Relaxed structures from a DFT study of P on In's site near the interface of Al2O3 on In-terminated InP(001)

They can include metastable forms and reference structures, such as a clean host or a free molecule. Learned potentials proposed many of the starting structures, and made any amorphous part.

A periodic cell (Al58H2In55O98P49, charge +1, net moment 1 μB), relaxed in r2SCAN:
262
Lattice="11.8136 0 0 0 11.8136 0 0.3338 0.4991 31.6408" pbc="T T T"
In 6.464 5.707 0.002
In 0.53 0.139 0.065
In 8.993 3.037 0.128
O 7.883 10.833 0.115
In 2.765 3.294 0.218
In 11.511 6.276 0.161
In 6.061 0.035 0.42
In 8.925 9.214 0.898
In 2.948 9.079 1
P 4.532 4.741 1.559
P 7.416 1.773 1.695
P 10.292 4.628 1.7
P 1.573 1.703 1.845
P 1.365 7.399 1.842
P 7.329 7.465 1.791
P 10.651 10.775 1.845
P 4.56 10.634 2.051
In 5.912 3.268 3.148
In 8.972 0.304 3.178
In 11.835 3.19 3.182
In 3.076 6.068 3.211
In 8.859 6.061 3.273
In 0.056 9.108 3.294
In 3.009 0.329 3.419
In 5.991 8.986 3.368
P 1.56 4.614 4.688
P 10.377 7.582 4.714
P 7.526 10.573 4.689
P 4.595 1.776 4.798
P 10.372 1.759 4.751
P 7.395 4.598 4.79
P 4.434 7.578 4.786
P 1.55 10.555 4.801
In 0.096 6.129 6.15
In 6.052 0.195 6.214
In 11.833 0.238 6.199
In 3.016 3.19 6.223
In 5.952 6.126 6.232
In 8.955 9.097 6.198
In 8.925 3.169 6.27
In 3.011 9.093 6.261
P 1.516 1.707 7.676
P 4.486 4.653 7.714
P 10.391 4.705 7.673
P 1.522 7.605 7.691
P 7.443 7.646 7.668
P 4.496 10.611 7.688
P 10.357 10.602 7.733
P 7.528 1.624 7.898
In 11.812 3.165 9.11
In 8.921 6.186 9.146
In 11.859 9.095 9.141
In 6.005 9.162 9.12
In 2.996 0.257 9.162
P 8.871 0.304 9.191
In 5.948 3.213 9.223
In 3.007 6.144 9.161
P 10.193 1.607 10.53
P 7.563 10.797 10.519
P 4.44 1.752 10.649
P 1.458 4.676 10.613
P 7.433 4.733 10.628
P 10.396 7.637 10.639
P 4.519 7.658 10.611
P 1.497 10.591 10.613
In 11.797 0.196 12.108
In 5.99 0.353 12.098
In 2.949 3.245 12.096
In 8.87 3.241 12.092
In 5.969 6.197 12.141
In 2.968 9.085 12.052
In 8.95 9.159 12.071
In 11.851 6.157 12.15
P 4.488 10.576 13.425
P 1.427 1.792 13.528
P 7.45 1.803 13.595
P 10.384 4.648 13.607
P 4.465 4.689 13.564
P 1.514 7.66 13.607
P 7.495 7.667 13.583
P 10.332 10.583 13.636
In 3.01 0.278 14.848
In 5.985 9.209 14.959
In 8.905 0.332 15.098
In 5.909 3.218 15.087
In 2.992 6.145 15.05
In 8.941 6.121 15.136
In 11.769 9.042 15.125
In 11.821 3.206 15.179
P 1.421 10.763 16.341
P 4.607 1.48 16.418
P 4.611 7.612 16.422
P 7.272 10.787 16.472
P 7.425 4.611 16.616
P 1.557 4.711 16.58
P 10.402 1.667 16.676
P 10.486 7.462 16.724
In 2.972 9.143 17.442
In 8.815 9.134 17.546
In 3.029 2.938 17.654
In 6.311 6.452 17.963
In 0.331 0.419 18.189
In 8.822 3.009 18.18
O 1.478 7.973 18.335
In 6.025 0.355 18.465
In 0.501 6.166 18.48
O 7.284 8.129 18.594
O 1.489 2.031 18.773
O 7.759 1.411 19.136
O 4.424 3.314 19.14
H 9.572 4.108 19.283
O 2.645 10.166 19.294
O 8.595 10.257 19.354
O 4.285 0.683 19.739
O 3.324 5.979 19.655
Al 1.285 9.008 19.735
O 5.603 10.254 19.799
O 0.667 4.585 19.908
Al 7.113 9.306 19.924
Al 4.556 4.819 19.989
O 6.029 5.829 19.955
O 11.386 9.338 19.972
O 11.519 11.784 20.106
Al 1.083 2.906 20.239
Al 10.072 10.662 20.327
Al 3.944 10.847 20.319
O 11.7 6.936 20.611
Al 4.344 2.226 20.741
Al 7.924 1.412 20.956
O 11.365 2.463 20.997
O 6.211 2.168 21.115
Al 3.037 6.794 21.139
O 2.232 8.322 21.08
O 2.561 2.919 21.219
O 9.489 0.446 21.333
Al 0.395 5.485 21.397
O 7.115 8.233 21.38
Al 6.156 6.712 21.535
Al 10.926 8.33 21.485
O 4.71 4.008 21.575
O 9.528 9.539 21.597
O 8.489 3.053 21.691
Al 11.332 0.802 21.813
O 3.146 10.632 21.978
Al 10.214 3.251 22.133
Al 6.649 3.666 22.12
O 2.062 5.634 22.128
O 4.492 6.892 22.129
O 7.258 11.941 22.131
O 4.232 1.153 22.332
O 10.874 4.88 22.399
O 1.205 0.894 22.546
O 6.87 5.432 22.545
Al 3.019 4.061 22.587
O 9.824 7.378 22.621
Al 2.122 9.239 22.616
Al 8.431 8.562 22.677
O 0.302 9.05 22.662
Al 5.906 1.053 22.811
Al 8.904 11.512 23.012
Al 2.814 12.111 22.997
O 10.8 11.456 23.213
O 10.928 2.277 23.437
O 6.441 2.664 23.568
Al 10.191 6.016 23.649
O 1.564 3.709 23.76
O 2.842 8.085 23.779
O 4.104 4.725 23.869
O 8.501 9.974 23.858
Al 0.994 2.022 23.959
Al 3.774 6.544 23.976
O 7.57 7.695 24.018
Al 11.73 10.21 23.972
O 8.759 1.11 24.156
Al 7.162 6.01 24.247
O 1.749 10.321 24.226
O 8.874 5.182 24.442
O 2.747 1.209 24.543
O 6.087 0.422 24.583
O 11.671 6.347 24.591
Al 7.257 1.734 24.806
O 5.278 6.834 24.85
Al 1.132 5.088 24.869
Al 10.231 1.626 25.098
Al 2.364 8.961 25.248
Al 8.138 8.947 25.29
O 12.019 1.414 25.413
Al 4.988 4.517 25.383
O 6.725 4.745 25.415
O 2.569 5.938 25.384
O 10.957 9.552 25.408
O 6.329 9.557 25.584
O 9.408 7.578 25.753
Al 8.458 4.122 25.896
Al 11.327 7.753 25.872
O 10.156 3.308 25.976
Al 5.379 8.153 26.047
Al 3.654 1.368 26.061
O 4.574 2.933 26.131
Al 6.045 11.231 26.054
O 7.764 2.491 26.256
O 1.209 8.304 26.382
O 3.699 8.732 26.359
O 9.691 0.458 26.491
O 1.003 4.263 26.453
O 4.531 11.789 26.748
O 8.559 9.713 26.9
Al 10.235 10.509 26.883
Al 0.722 0.959 26.995
O 4.469 5.3 27.004
Al 2.589 5.067 27.141
Al 11.373 3.576 27.242
O 11.066 6.52 27.196
Al 9.3 6.632 27.236
O 6.537 7.443 27.243
O 12.035 11.157 27.237
O 2.361 1.42 27.311
O 8.615 5.037 27.438
O 6.904 12.073 27.406
Al 8.39 1.278 27.595
Al 2.574 8.068 27.745
Al 4.79 3.623 27.893
O 11.518 1.982 28.05
O 1.905 6.407 28.108
Al 5.531 6.309 28.259
Al 7.642 8.848 28.257
O 3.047 3.773 28.375
O 10.791 9.412 28.422
O 4.136 7.528 28.54
Al 5.362 12.143 28.531
O 4.867 2.053 28.627
O 6.135 4.61 28.644
Al 12.064 6.121 28.553
O 6.075 9.676 28.632
O 8.824 7.461 28.662
O 8.551 2.667 28.77
O 11.65 4.418 28.824
Al 0.394 10.348 28.768
Al 3.049 1.9 28.938
Al 7.865 4.246 28.906
O 1.985 9.506 28.856
O 9.198 12.111 29.041
O 3.667 11.929 29.343
Al 10.65 1.204 29.419
Al 5.157 8.54 29.569
Al 10 8.384 29.679
O 11.465 7.1 29.808
O 8.464 9.527 29.776
O 6.106 7.078 29.931
O 11.793 11.698 29.899
Al 3.007 10.484 29.973
Al 8.03 11.195 29.996
O 6.431 12.016 30.017
O 1.741 2.147 30.164
Al 0.562 3.485 30.172
O 8.119 4.83 30.614
O 10.913 2.466 30.732
O 4.161 9.358 30.719
H 4.309 2.992 30.886
O 1.275 4.727 31.206
O 10.364 8.417 31.438
O 2.11 10.824 31.442

A periodic cell (Al58H2In55O98P49, charge +2), relaxed in r2SCAN:
262
Lattice="11.8136 0 0 0 11.8136 0 0.3338 0.4991 31.6408" pbc="T T T"
In 6.464 5.737 -0.003
In 0.542 0.173 0.059
In 8.996 3.07 0.121
O 7.883 10.892 0.105
In 2.765 3.311 0.2
In 11.518 6.313 0.161
In 6.055 0.082 0.412
In 8.935 9.277 0.863
In 2.961 9.123 1.01
P 4.521 4.78 1.542
P 7.416 1.812 1.696
P 10.289 4.675 1.706
P 7.321 7.553 1.761
P 10.652 10.84 1.835
P 1.594 1.733 1.864
P 1.359 7.454 1.854
P 4.556 10.695 2.073
In 5.901 3.309 3.121
In 8.988 0.371 3.177
In 11.839 3.224 3.165
In 3.084 6.118 3.19
In 8.868 6.178 3.228
In 0.061 9.189 3.285
In 6.004 9.056 3.371
In 3.012 0.374 3.471
P 1.565 4.657 4.663
P 7.357 4.731 4.691
P 10.373 7.696 4.723
P 7.55 10.652 4.719
P 4.635 1.825 4.843
P 10.36 1.832 4.773
P 4.421 7.657 4.768
P 1.505 10.622 4.867
In 8.903 3.38 6.148
In 0.141 6.234 6.08
In 2.988 3.222 6.207
In 5.908 6.171 6.193
In 8.895 9.135 6.24
In 6.136 0.279 6.281
In 11.775 0.309 6.265
In 3.042 9.177 6.269
P 10.395 4.862 7.572
P 1.518 1.719 7.705
P 4.431 4.711 7.68
P 1.569 7.639 7.674
P 7.415 7.635 7.657
P 4.56 10.667 7.718
P 7.691 1.967 7.919
P 10.306 10.61 7.912
In 11.704 3.212 8.944
In 8.934 6.236 9.141
In 5.996 9.117 9.129
In 3.043 0.295 9.185
In 5.925 3.334 9.168
In 2.947 6.117 9.177
In 11.893 9.025 9.165
P 9.265 1.803 9.521
P 9.597 11.503 9.852
P 4.54 1.753 10.626
P 1.4 4.58 10.583
P 7.378 4.839 10.61
P 4.497 7.614 10.61
P 1.571 10.538 10.586
P 7.659 10.585 10.56
P 10.43 7.595 10.682
In 6.073 0.276 12.049
In 2.95 3.169 12.047
In 8.729 3.212 11.959
In 2.994 9.022 12.081
In 11.857 6.07 12.163
In 5.913 6.188 12.192
In 8.901 8.98 12.166
In 0.148 11.682 12.296
P 4.535 10.535 13.398
P 1.427 1.721 13.502
P 10.354 4.515 13.526
P 7.486 1.735 13.566
P 4.431 4.619 13.554
P 1.513 7.597 13.61
P 7.465 7.55 13.684
P 10.295 10.452 13.699
In 3.047 12.036 14.844
In 5.986 9.174 14.995
In 8.929 0.292 15.126
In 5.912 3.16 15.061
In 8.948 5.983 15.145
In 2.99 6.087 15.063
In 11.805 3.134 15.16
In 11.79 8.944 15.188
P 1.444 10.712 16.33
P 4.612 1.442 16.415
P 4.606 7.56 16.429
P 7.282 10.755 16.483
P 7.413 4.527 16.626
P 1.534 4.655 16.564
P 10.424 1.611 16.694
P 10.471 7.366 16.736
In 2.983 9.096 17.464
In 8.821 9.08 17.554
In 3.024 2.9 17.654
In 6.318 6.402 17.962
In 0.368 0.358 18.21
In 8.831 2.955 18.195
O 1.46 7.944 18.324
In 6.025 0.316 18.488
In 0.509 6.124 18.485
O 7.27 8.095 18.583
O 1.487 2.001 18.778
O 7.758 1.373 19.142
O 4.412 3.294 19.134
H 9.586 4.082 19.262
O 2.622 10.146 19.289
O 8.584 10.223 19.346
O 3.308 5.961 19.648
O 4.274 0.661 19.734
Al 1.262 8.972 19.733
O 5.589 10.229 19.785
O 0.66 4.56 19.911
Al 7.101 9.275 19.917
Al 4.539 4.799 19.987
O 6.017 5.803 19.95
O 11.361 9.312 19.95
O 11.515 11.757 20.115
Al 1.077 2.88 20.245
Al 10.056 10.645 20.327
Al 3.926 10.827 20.318
O 11.706 6.923 20.609
Al 4.335 2.206 20.747
Al 7.913 1.395 20.965
O 11.354 2.443 20.994
O 6.202 2.153 21.109
Al 3.029 6.778 21.135
O 2.225 8.306 21.072
O 2.554 2.901 21.221
O 9.479 0.426 21.329
Al 0.391 5.468 21.4
O 7.107 8.213 21.373
Al 6.147 6.693 21.531
Al 10.913 8.312 21.482
O 4.7 3.991 21.572
O 9.519 9.52 21.594
O 8.482 3.039 21.684
Al 11.323 0.786 21.819
O 3.133 10.618 21.971
Al 10.206 3.238 22.131
Al 6.64 3.652 22.116
O 2.057 5.619 22.125
O 4.484 6.88 22.121
O 7.248 11.929 22.138
O 4.224 1.13 22.333
O 10.866 4.867 22.396
O 1.196 0.883 22.549
O 6.863 5.417 22.542
Al 3.013 4.047 22.592
O 9.814 7.362 22.617
Al 2.112 9.227 22.609
Al 8.421 8.549 22.677
O 0.292 9.044 22.65
Al 5.895 1.038 22.822
Al 8.894 11.505 23.02
Al 2.802 12.092 23.005
O 10.789 11.447 23.213
O 10.92 2.269 23.436
O 6.432 2.654 23.564
Al 10.186 6.003 23.647
O 1.555 3.703 23.762
O 2.831 8.077 23.775
O 4.097 4.721 23.866
O 8.494 9.964 23.856
Al 0.988 2.016 23.959
Al 3.764 6.537 23.972
O 7.557 7.689 24.018
Al 11.723 10.202 23.967
O 8.752 1.107 24.158
Al 7.16 6 24.242
O 1.744 10.316 24.215
O 8.867 5.176 24.44
O 2.74 1.205 24.544
O 6.082 0.42 24.592
O 11.663 6.343 24.591
Al 7.251 1.735 24.809
Al 1.125 5.083 24.871
O 5.265 6.826 24.852
Al 10.223 1.63 25.102
Al 2.358 8.957 25.243
Al 8.127 8.945 25.292
O 12.011 1.419 25.416
Al 4.977 4.534 25.388
O 6.717 4.745 25.418
O 2.563 5.934 25.384
O 10.952 9.553 25.407
O 6.321 9.559 25.585
O 9.396 7.582 25.754
Al 8.45 4.126 25.9
Al 11.318 7.754 25.87
O 10.149 3.313 25.981
Al 5.371 8.152 26.041
Al 3.647 1.377 26.062
O 4.559 2.949 26.137
Al 6.04 11.232 26.065
O 7.758 2.495 26.258
O 1.202 8.307 26.381
O 3.692 8.733 26.357
O 9.685 0.465 26.495
O 0.995 4.269 26.459
O 4.526 11.801 26.755
O 8.552 9.72 26.901
Al 10.229 10.516 26.881
Al 0.714 0.968 26.997
O 4.459 5.314 27.014
Al 2.579 5.076 27.145
Al 11.364 3.585 27.245
O 11.054 6.53 27.199
Al 9.288 6.644 27.241
O 6.525 7.454 27.249
O 12.029 11.166 27.237
O 2.353 1.432 27.313
O 8.605 5.048 27.44
O 6.899 12.08 27.417
Al 8.384 1.29 27.597
Al 2.566 8.079 27.748
Al 4.78 3.637 27.899
O 11.515 1.993 28.059
O 1.897 6.417 28.111
Al 5.518 6.325 28.266
Al 7.634 8.861 28.262
O 3.036 3.786 28.387
O 10.783 9.427 28.426
Al 5.35 12.157 28.53
O 4.859 2.067 28.634
Al 12.055 6.134 28.553
O 4.124 7.546 28.553
O 6.071 9.695 28.64
O 6.123 4.627 28.657
O 8.816 7.478 28.669
O 8.54 2.682 28.779
O 11.641 4.432 28.828
Al 0.386 10.363 28.771
Al 3.041 1.912 28.936
Al 7.854 4.262 28.907
O 1.976 9.517 28.864
O 9.192 12.128 29.043
O 3.653 11.944 29.345
Al 10.643 1.218 29.425
Al 5.149 8.561 29.574
Al 9.994 8.401 29.681
O 11.45 7.108 29.812
O 8.457 9.546 29.791
O 6.101 7.101 29.934
O 11.792 11.716 29.904
Al 2.997 10.499 29.976
Al 8.013 11.218 29.988
O 6.412 12.032 30.022
O 1.746 2.17 30.182
Al 0.559 3.506 30.172
O 8.117 4.857 30.616
O 10.913 2.485 30.741
O 4.159 9.382 30.73
H 4.336 2.995 30.914
O 1.273 4.743 31.213
O 10.38 8.456 31.439
O 2.111 10.85 31.452

A periodic cell (Al58H2In55O98P49, charge +2), relaxed in r2SCAN:
262
Lattice="11.8136 0 0 0 11.8136 0 0.3338 0.4991 31.6408" pbc="T T T"
In 6.44 5.681 -0.003
In 0.513 0.118 0.059
In 8.955 2.988 0.103
O 7.817 10.794 0.135
In 2.738 3.246 0.219
In 11.487 6.232 0.163
In 5.994 0.006 0.42
In 8.883 9.175 0.877
In 2.922 9.049 0.993
P 4.499 4.712 1.547
P 7.376 1.73 1.682
P 10.252 4.57 1.689
P 1.332 7.378 1.838
P 7.285 7.441 1.793
P 10.611 10.748 1.823
P 1.537 1.665 1.864
P 4.492 10.622 2.081
In 5.863 3.215 3.118
In 8.921 0.254 3.159
In 11.786 3.142 3.182
In 3.038 6.037 3.186
In 8.815 6.009 3.234
In 11.834 9.094 3.272
In 5.953 8.976 3.357
In 2.922 0.29 3.475
P 10.364 7.519 4.649
P 1.527 4.572 4.663
P 7.497 10.539 4.708
P 4.557 1.741 4.806
P 10.296 1.71 4.768
P 7.349 4.546 4.75
P 4.379 7.574 4.755
P 1.419 10.537 4.896
In 0.095 6.115 6.108
In 5.864 6.052 6.143
In 8.896 8.944 6.12
In 6.048 0.2 6.229
In 2.947 3.139 6.207
In 11.68 0.232 6.307
In 8.904 3.188 6.259
In 2.998 9.095 6.258
P 10.396 4.71 7.632
P 7.415 7.481 7.574
P 1.453 1.667 7.707
P 4.391 4.658 7.67
P 1.523 7.584 7.658
P 4.496 10.618 7.694
P 7.491 1.702 7.917
P 10.112 10.345 7.9
In 6.089 9.11 8.95
In 11.803 3.213 9.099
In 8.914 6.128 9.131
In 2.964 0.227 9.176
In 5.9 3.299 9.159
In 3.021 6.187 9.16
In 11.873 8.983 9.159
P 8.543 10.506 9.508
P 8.22 0.804 9.845
P 10.157 1.733 10.545
P 4.399 1.814 10.584
P 1.484 4.698 10.599
P 7.415 4.734 10.631
P 10.454 7.498 10.641
P 4.566 7.728 10.557
P 1.436 10.591 10.6
In 3 9.141 12.006
In 9.086 9.146 11.955
In 11.766 0.266 12.078
In 2.95 3.29 12.103
In 8.947 3.373 12.142
In 5.983 6.253 12.1
In 5.959 0.652 12.151
In 11.94 6.14 12.205
P 4.564 10.655 13.322
P 1.421 1.833 13.514
P 4.502 4.732 13.53
P 7.505 7.766 13.478
P 7.521 1.918 13.636
P 1.562 7.728 13.595
P 10.302 10.653 13.57
P 10.425 4.735 13.684
In 3.037 0.31 14.797
In 6.016 9.28 14.911
In 3.061 6.21 15.014
In 8.902 0.355 15.121
In 5.919 3.298 15.121
In 8.969 6.291 15.125
In 11.726 9.09 15.074
In 11.802 3.206 15.216
P 1.424 10.805 16.279
P 4.676 1.452 16.374
P 4.633 7.693 16.407
P 1.708 4.65 16.507
P 7.277 10.81 16.479
P 7.481 4.681 16.589
P 10.415 1.662 16.709
P 10.532 7.547 16.696
In 2.963 9.215 17.429
In 8.845 9.162 17.54
In 3.076 2.819 17.642
In 6.338 6.488 17.934
In 0.367 0.388 18.213
In 8.831 3.029 18.193
O 1.509 7.975 18.313
In 6.049 0.337 18.485
In 1.243 5.978 18.593
O 7.303 8.152 18.582
O 1.495 2.032 18.787
O 7.763 1.423 19.139
O 4.397 3.344 19.141
H 9.524 4.117 19.332
O 2.585 10.204 19.285
O 8.58 10.282 19.359
O 4.283 0.7 19.727
O 3.201 5.975 19.696
Al 1.252 8.96 19.75
O 5.582 10.258 19.782
O 5.932 5.906 19.922
Al 7.108 9.317 19.916
O 11.357 9.331 19.95
O 0.678 4.554 19.988
Al 4.518 4.838 20
O 11.52 11.78 20.119
Al 1.091 2.868 20.284
Al 10.064 10.662 20.328
Al 3.914 10.86 20.306
O 11.882 7.009 20.716
Al 4.354 2.238 20.751
Al 7.927 1.419 20.961
O 11.357 2.453 21.014
O 6.214 2.189 21.111
O 2.307 8.382 21.076
O 2.574 2.904 21.244
Al 3.012 6.824 21.228
O 9.488 0.448 21.342
O 7.114 8.245 21.372
Al 0.397 5.5 21.451
Al 6.153 6.728 21.53
Al 10.948 8.342 21.502
O 4.701 4.03 21.573
O 9.536 9.551 21.609
O 8.489 3.054 21.707
Al 11.322 0.794 21.829
O 3.152 10.669 21.98
Al 6.667 3.667 22.129
O 4.497 6.878 22.137
O 7.253 11.948 22.129
Al 10.212 3.252 22.151
O 2.078 5.628 22.185
O 4.241 1.176 22.337
O 10.858 4.887 22.408
O 6.875 5.439 22.526
O 1.199 0.9 22.555
Al 3.024 4.047 22.617
O 9.831 7.384 22.615
Al 2.138 9.277 22.625
Al 8.435 8.568 22.674
O 0.322 9.101 22.651
Al 5.908 1.054 22.823
Al 8.901 11.511 23.02
Al 2.82 12.142 22.997
O 10.794 11.468 23.237
O 10.923 2.285 23.457
O 6.441 2.666 23.575
Al 10.178 6.027 23.659
O 1.557 3.705 23.773
O 2.841 8.083 23.773
O 4.11 4.711 23.89
O 8.494 9.976 23.862
Al 0.981 2.022 23.974
Al 3.765 6.53 24.008
O 7.573 7.693 24.01
Al 11.74 10.227 23.986
O 8.751 1.107 24.168
Al 7.149 6.012 24.244
O 1.762 10.326 24.244
O 8.865 5.181 24.443
O 2.744 1.22 24.548
O 6.081 0.423 24.59
O 11.668 6.349 24.592
Al 7.251 1.734 24.82
O 5.284 6.838 24.847
Al 1.123 5.087 24.878
Al 10.224 1.619 25.11
Al 8.135 8.943 25.29
Al 2.365 8.954 25.25
O 12.012 1.403 25.425
Al 4.995 4.486 25.395
O 6.724 4.74 25.413
O 2.562 5.937 25.39
O 10.957 9.55 25.41
O 6.329 9.554 25.588
O 9.407 7.573 25.749
Al 8.455 4.119 25.897
Al 11.327 7.752 25.875
O 10.151 3.303 25.985
Al 5.38 8.15 26.049
Al 3.647 1.356 26.07
O 4.578 2.913 26.147
Al 6.04 11.226 26.058
O 7.757 2.491 26.27
O 1.209 8.298 26.384
O 3.699 8.72 26.36
O 9.683 0.453 26.509
O 0.998 4.259 26.461
O 4.523 11.777 26.755
O 8.557 9.703 26.905
Al 10.23 10.501 26.887
Al 0.715 0.949 27.006
O 4.464 5.285 27.004
Al 2.586 5.057 27.149
Al 11.367 3.568 27.248
O 11.062 6.516 27.197
Al 9.297 6.627 27.233
O 6.534 7.436 27.247
O 12.027 11.147 27.243
O 2.354 1.413 27.319
O 8.609 5.032 27.44
O 6.893 12.069 27.414
Al 8.378 1.273 27.608
Al 2.572 8.058 27.746
Al 4.783 3.612 27.906
O 11.513 1.974 28.063
O 1.903 6.398 28.112
Al 5.525 6.301 28.257
Al 7.643 8.836 28.263
O 3.041 3.766 28.39
O 10.786 9.396 28.428
O 4.133 7.521 28.543
Al 5.347 12.136 28.532
O 4.857 2.044 28.643
O 6.127 4.603 28.649
Al 12.061 6.113 28.552
O 6.082 9.666 28.648
O 8.821 7.449 28.664
O 8.548 2.663 28.787
O 11.64 4.412 28.832
Al 0.39 10.331 28.769
Al 3.04 1.889 28.946
Al 7.858 4.242 28.903
O 1.982 9.492 28.857
O 9.173 12.102 29.063
O 3.652 11.92 29.348
Al 10.636 1.184 29.419
Al 5.155 8.53 29.574
Al 9.998 8.363 29.684
O 11.473 7.093 29.812
O 8.467 9.514 29.791
O 6.099 7.066 29.933
O 11.782 11.681 29.898
Al 2.998 10.471 29.973
Al 8 11.176 30.006
O 6.405 12.004 30.022
O 1.734 2.138 30.179
Al 0.542 3.467 30.174
O 8.102 4.817 30.617
O 10.901 2.44 30.736
O 4.159 9.351 30.725
H 4.303 2.906 30.942
O 1.255 4.699 31.224
O 2.092 10.802 31.44
O 10.329 8.358 31.453
